With r2SCAN, we obtain for an O atom (bonded to 2 Ga and 1 Zn; 3.05 Å from the defect) at an O vacancy (charge 0; the missing O was bonded to 1 In, 1 Ga and 1 Zn; nearest metals Zn at 1.7 Å, In at 1.7 Å, Ga at 2.8 Å, In at 3.1 Å and Ga at 3.3 Å) in reduced-density amorphous InGaZnO$_{4}$ (ρ = 5.24 g cm⁻³) (remark: such values missed their lab check; a learned potential made the glass) a C_Q(¹⁷O) of 5.05 MHz and an electric-field-gradient (EFG) asymmetry η of 0.67.